r2SCAN gives BaNi2In [R-3m] an elastic constant (C11) of 126 GPa, an elastic constant (C12) of 74.2 GPa, an elastic constant (C13) of 22.2 GPa, an elastic constant (C33) of 84.6 GPa, an elastic constant (C44) of 12.3 GPa and an elastic constant (C14) of -2.4 GPa. r2SCAN+rVV10 predicts that TiBaS3 [P2_1/m] has an energy above hull of 37 meV/atom, a cohesive energy of 5.22 eV/atom and a density of 3.86 g/cm³. r2SCAN gives Au3CuSr2Ge4 [P-4m2] a states at the Fermi level per eV per atom of its element (Sr 4d) of 0.30, a states at the Fermi level per eV per atom of its element (Cu 3d) of 0.16, a states at the Fermi level per eV per atom of its element (Au 5d) of 0.11, a states at the Fermi level per eV per atom of its element (Ge 4s) of 0.057 and a states at the Fermi level per eV per atom of its element (Ge 4p) of 0.46. r2SCAN predicts that Ag2Cs3F9 [P-3m1] has a nearest neighbours (Ag–F) of 2.03 Å and a nearest neighbours (Cs–F) of 3.06 Å.